Simulation summary

clean (100)-oriented TiN surface, bis(ethylcyclopentadienyl)ruthenium adsorbed on a full inhibitor layer of p-toluidine (bound by toluidine → C7H8N* + ½ H2; 5.6 per nm²), less one molecule per cell,, 1.78 nm² cell, gas at 10 Pa by transition-state theory on rev-vdW-DF2//r2SCAN+rVV10 (remark: not checked against measurements; with estimated vibrations) => log10 θ<sub>eq</sub> of the intact molecule at 250 °C, neglecting reactions -8.9
bare (0001) face of ruthenium, TiBr4 adsorbed on a full inhibitor layer of aniline (bound by aniline → C6H6N* + ½ H2; 1.9 per nm²), 1.57 nm² cell by transition-state theory on r2SCAN+rVV10 (remark: not checked against measurements; with estimated vibrations) => Arrhenius activation energy for molecular desorption (400 °C) 1.50 eV, log10 of the prefactor of molecular desorption in s⁻¹ at 400 °C 17.5, log10 of the rate coefficient for molecular desorption in s⁻¹ at 250 °C 3.0, log10 of the rate coefficient for molecular desorption in s⁻¹ at 400 °C 6.3, log10 of the rate coefficient for molecular desorption in s⁻¹ at 550 °C 8.3
non-crystalline HfO<sub>2</sub> with 6.7 surface OH groups per square nanometer, reaction [C4H9S]* + ZnEt2 → Et* + [C4H9S]ZnEt (ZnEt2 = diethylzinc) at a full inhibitor layer of butanethiol (bound by BuSH + OH* → C4H9S* + H2O; 3.3 per nm²), less one molecule per cell,, 1.19 nm² cell by r2SCAN+rVV10 (remark: one patch of a glass that a learned potential made) => Bader net atomic charge of the reacting Hf at the saddle point 2.68 e, Bader net atomic charge of the reacting S at the saddle point -0.64 e, Bader net atomic charge of the reacting Zn at the saddle point 0.85 e, Bader net atomic charge of the reacting C at the saddle point -0.51 e
amorphous SiO2 with 4.1 OH per nm², reaction O-H* + NiCp2 → O-Ni(C5H5)* + CpH (NiCp2 = bis(cyclopentadienyl)nickel), 1.45 nm² cell, gas at 10 Pa by transition-state theory on rev-vdW-DF2//r2SCAN+rVV10 (remark: this method missed its lab check on sticking probabilities; its electronic state is in doubt; one patch of a glass that a learned potential made; the reference surface relaxed to a lower form; the slab has a lower form) => log10 of the back-reaction rate constant in s⁻¹ at 250 °C 8.0
bare (110) face of tungsten, reaction ZrCl4 → ZrCl3* + Cl* at a full inhibitor layer of aniline (bound by aniline → C6H6N* + ½ H2; 2.7 per nm²), 1.48 nm² cell, gas at 10 Pa by transition-state theory on optB88-vdW//r2SCAN+rVV10 (remark: not checked against measurements; with estimated vibrations) => log10(forward TOF / s⁻¹) at 250 °C, without the back reaction 4.2
bare (111) face of copper, reaction [C9H16N2]* + Ru(tmm)(CO)3 → [C9H16N2]Ru(tmm)(CO)2* + CO (Ru(tmm)(CO)3 = tricarbonyl(trimethylenemethane)ruthenium) at a full inhibitor layer of 1,3-diisopropylimidazol-2-ylidene (bound by IiPr → IiPr*; 1.3 per nm²), 1.48 nm² cell, gas at 10 Pa by transition-state theory on r2SCAN+rVV10 (remark: not checked against measurements; from a constrained structure, not a true saddle; the final products' energy is unknown; with estimated vibrations) => log10 of the site-normalized net reaction rate in s⁻¹ at 150 °C, with competing channels neglected -42.7, log10 of the site-normalized net reaction rate in s⁻¹ at 250 °C, with competing channels neglected -34.7, log10 of the site-normalized net reaction rate in s⁻¹ at 350 °C, with competing channels neglected -29.3
wurtzite CoO(0001) with 5.7 bridging OH per nm² (a model of cobalt's native oxide), tricarbonyl(cycloheptatriene)molybdenum adsorbed, 1.40 nm² cell by transition-state theory on r2SCAN+rVV10 (remark: not checked against measurements; includes a rearrangement of the surface; the adsorbed molecule has a nearly broken bond) => Arrhenius activation energy for molecular desorption (250 °C) 1.24 eV, log10 of the prefactor of molecular desorption in s⁻¹ at 250 °C 17.6, log10 of the rate coefficient for molecular desorption in s⁻¹ at 150 °C 2.8, log10 of the rate coefficient for molecular desorption in s⁻¹ at 250 °C 5.7, log10 of the rate coefficient for molecular desorption in s⁻¹ at 350 °C 7.6, log10 of the rate coefficient for molecular desorption in s⁻¹ at 450 °C 8.9
non-crystalline Al<sub>2</sub>O<sub>3</sub> with 7.2 surface OH groups per square nanometer, MoO2Cl2 adsorbed on a full inhibitor layer of (dimethylamino)dimethyl(3,3,3-trifluoropropyl)silane (bound by SiMe2(C2H4CF3)(NMe2) + H* → SiC5H10F3* + C2H7N; 1.8 per nm²), 1.11 nm² cell, gas at 10 Pa by transition-state theory on optB88-vdW//r2SCAN+rVV10 (remark: not checked against measurements; one patch of a glass that a learned potential made; the slab has a lower form; with estimated vibrations) => log10 θ<sub>eq</sub> of the intact molecule at 400 °C, neglecting reactions -9.2
amorphous WO3 with 4.1 OH per nm² (a model of tungsten's native oxide), carrying the product of O-H* + Ru(acac)3 → O-Ru(acac)2* + Hacac, reaction Ru(acac)2* + H2 → RuH(acac)* + Hacac, 1.46 nm² cell, gas at 10 Pa by transition-state theory on r2SCAN+rVV10 (remark: not checked against measurements; an approximate top, which may be no true saddle; an unconfirmed saddle; one patch of a glass that a learned potential made; the precursor's own reaction is doubtful; with estimated vibrations) => activation energy for reaction out of the adsorbed state from the Arrhenius equation at 250 °C 1.44 eV, log10(A / s⁻¹) for the reaction from the adsorbed state at 250 °C 11.5, log10(k/s⁻¹) from the adsorbed state at 250 °C -2.4, log10 of the back-reaction rate constant in s⁻¹ at 250 °C 8.0, decadic logarithm of the reaction probability per incident molecule at 250 °C -15.6
bare (110) face of molybdenum, reaction C4H7O* + H2 → C4H8O + H* at a full inhibitor layer of butanoic acid (bound by nPrCOOH → C4H7O* + O* + ½ H2; 3.9 per nm²), 1.54 nm² cell by r2SCAN+rVV10 (remark: the top comes before the co-reactant splits) => Bader net atomic charge of the reacting C at the saddle point 0.04 e, Bader net atomic charge of the reacting O at the saddle point -1.11 e
amorphous Si<sub>3</sub>N<sub>4</sub> with surface densities of 4.3 NH<sub>2</sub> and 4.3 NH per nm², dicobalt hexacarbonyl tert-butylacetylene adsorbed, 1.16 nm² cell by transition-state theory on r2SCAN+rVV10 (remark: not checked against measurements; a lower, reacted state exists; one patch of a glass that a learned potential made; the slab has a lower form) => Arrhenius activation energy for molecular desorption (250 °C) 0.87 eV, log10 of the prefactor of molecular desorption in s⁻¹ at 250 °C 18.8, log10 of the rate coefficient for molecular desorption in s⁻¹ at 150 °C 8.4, log10 of the rate coefficient for molecular desorption in s⁻¹ at 250 °C 10.4, log10 of the rate coefficient for molecular desorption in s⁻¹ at 350 °C 11.7, log10 of the rate coefficient for molecular desorption in s⁻¹ at 450 °C 12.7